First-principles data

[LAK on r2SCAN geometries] InGaZnO4 (amorphous, low density, 5.24 g/cm³), In atom (bonded to 4 O and 1 H; to 5 O without the defect; 1.90 Å from the defect) at an O vacancy holding one H (charge +1; as H on metal; the missing O was bonded to 1 In, 1 Ga and 1 Zn; nearest metals In at 2.1 Å, Zn at 2.4 Å, Ga at 3.3 Å, In at 3.5 Å and Zn at 3.7 Å) (remark: such values missed their lab check, which had only other elements; a learned potential made the glass; includes a lasting rearrangement of the glass; the sign means little, as η is near 1): ¹¹⁵In quadrupolar coupling constant C_Q = -200 MHz